PET-OMat-S (machine-learned potential) run on Ir3NiAu (space group P2/c, #13), m/n superlattice, m = 2, n = 2 finished: shear modulus (Hill average) = 105.7 GPa, Young's modulus (Hill average) = 277.3 GPa, Poisson's ratio (Hill average) = 0.311, longitudinal speed of sound in a polycrystal = 4.500 km/s, transverse speed of sound in a polycrystal = 2.355 km/s, elastic Debye temperature = 321.6 K
PET-OMat-S (machine-learned potential) run on MnRuAs2P2 (space group P2, #3), m/n superlattice, m = 2, n = 2 finished: shear modulus (Hill average) = 91.72 GPa, Young's modulus (Hill average) = 229.8 GPa, Poisson's ratio (Hill average) = 0.253, longitudinal speed of sound in a polycrystal = 6.442 km/s, transverse speed of sound in a polycrystal = 3.706 km/s, elastic Debye temperature = 494.2 K
PET-OMat-S (machine-learned potential) run on Cu4SnGeS2Te4 (space group Pmm2, #25), m/n superlattice, m = 1, n = 1 finished: shear modulus (Hill average) = 20.17 GPa, Young's modulus (Hill average) = 53.59 GPa, Poisson's ratio (Hill average) = 0.328, longitudinal speed of sound in a polycrystal = 3.761 km/s, transverse speed of sound in a polycrystal = 1.901 km/s, elastic Debye temperature = 216.2 K
MACE-MPA-0 (machine-learned potential) run on HfZrB (space group P2/m, #10), m/n superlattice, m = 1, n = 1 finished: shear modulus (Hill average) = 63.81 GPa, Young's modulus (Hill average) = 165.0 GPa, Poisson's ratio (Hill average) = 0.293, longitudinal speed of sound in a polycrystal = 4.828 km/s, transverse speed of sound in a polycrystal = 2.612 km/s, elastic Debye temperature = 340.2 K
SevenNet-0 (machine-learned potential) run on Ca2LaGeN (space group P4/mmm, #123) finished: shear modulus (Hill average) = 34.51 GPa, Young's modulus (Hill average) = 86.20 GPa, elastic constant C11 = 96.11 GPa, elastic constant C12 = 26.14 GPa, elastic constant C13 = 37.80 GPa, elastic constant C33 = 127.6 GPa
MACE-MPA-0 (machine-learned potential) run on MnCdSe2 (space group P-6m2, #187), m/n superlattice, m = 2, n = 2 (remark: not the ground state) finished: shear modulus (Hill average) = 15.13 GPa, Young's modulus (Hill average) = 41.92 GPa, Poisson's ratio (Hill average) = 0.386, longitudinal speed of sound in a polycrystal = 3.657 km/s, transverse speed of sound in a polycrystal = 1.577 km/s, elastic Debye temperature = 188.7 K
BLYP run on ZnCdSe2 (space group R3m), 1 + 1 superlattice finished: shear modulus (Hill average) = 17.83 GPa, Young's modulus (Hill average) = 46.91 GPa, transverse speed of sound in a polycrystal = 1.906 km/s, elastic Debye temperature = 208.2 K
Stillinger-Weber (force field) run on beta-mercury sulfide finished: shear modulus (Hill average) = 24.21 GPa, Young's modulus (Hill average) = 64.98 GPa, elastic constant C11 = 92.76 GPa, elastic constant C12 = 56.49 GPa, elastic constant C44 = 29.37 GPa, Poisson's ratio (Hill average) = 0.342 [measured: C11 81.3 GPa (β, 300 K), C12 62.2 GPa (cubic), C44 26.4 GPa (cubic)]
PET-MAD-S 1.6 (machine-learned potential) run on Pd2S (space group P6_3/mmc, #194) finished: shear modulus (Hill average) = 30.17 GPa, Young's modulus (Hill average) = 84.63 GPa, elastic constant C11 = 163.8 GPa, elastic constant C12 = 126.2 GPa, elastic constant C13 = 132.2 GPa, elastic constant C33 = 212.1 GPa
SevenNet-0 (machine-learned potential) run on ScInN2 (space group Pmn2_1, #31), m/n superlattice, m = 2, n = 2 finished: shear modulus (Hill average) = 45.82 GPa, Young's modulus (Hill average) = 122.9 GPa, Poisson's ratio (Hill average) = 0.341, longitudinal speed of sound in a polycrystal = 6.121 km/s, transverse speed of sound in a polycrystal = 3.005 km/s, elastic Debye temperature = 404.2 K
EAM (force field) run on Co4Pt2Cu3Ni3 (space group Pmm2), 1 + 1 superlattice finished: shear modulus (Hill average) = 60.85 GPa, Young's modulus (Hill average) = 163.8 GPa, Poisson's ratio (Hill average) = 0.346, longitudinal speed of sound in a polycrystal = 4.658 km/s, transverse speed of sound in a polycrystal = 2.261 km/s, elastic Debye temperature = 334.7 K
PET-OMAD-S (machine-learned potential) run on CuAuAgIn (space group P21/m), 2 + 2 superlattice finished: shear modulus (Hill average) = 28.39 GPa, Young's modulus (Hill average) = 78.46 GPa, Poisson's ratio (Hill average) = 0.382, longitudinal speed of sound in a polycrystal = 3.495 km/s, transverse speed of sound in a polycrystal = 1.528 km/s, elastic Debye temperature = 201.8 K
r2SCAN meta-GGA run on CdHgSe2 (space group P-4m2), 2 + 2 superlattice finished: shear modulus (Hill average) = 14.23 GPa, Young's modulus (Hill average) = 39.06 GPa, Poisson's ratio (Hill average) = 0.373, longitudinal speed of sound in a polycrystal = 3.240 km/s, transverse speed of sound in a polycrystal = 1.460 km/s, elastic Debye temperature = 159.0 K
MACE-MPA-0 (machine-learned potential) run on ZrTiTa2Co2 (space group Cmmm, #65), m/n superlattice, m = 1, n = 1 finished: shear modulus (Hill average) = 48.03 GPa, Young's modulus (Hill average) = 132.2 GPa, Poisson's ratio (Hill average) = 0.376, longitudinal speed of sound in a polycrystal = 4.744 km/s, transverse speed of sound in a polycrystal = 2.112 km/s, elastic Debye temperature = 282.1 K
MACE-MPA-0 (machine-learned potential) run on Ti2Ru3BiSb (space group R3m, #160), m/n superlattice, m = 1, n = 1 finished: shear modulus (Hill average) = 75.20 GPa, Young's modulus (Hill average) = 200.1 GPa, elastic constant C11 = 312.6 GPa, elastic constant C12 = 147.3 GPa, elastic constant C13 = 140.4 GPa, elastic constant C33 = 288.3 GPa
PET-OMat-S (machine-learned potential) run on CsRbZn2Sb2 (space group P-3m1, #164) finished: shear modulus (Hill average) = 16.45 GPa, Young's modulus (Hill average) = 39.76 GPa, elastic constant C11 = 67.59 GPa, elastic constant C12 = 17.38 GPa, elastic constant C13 = 5.13 GPa, elastic constant C33 = 31.91 GPa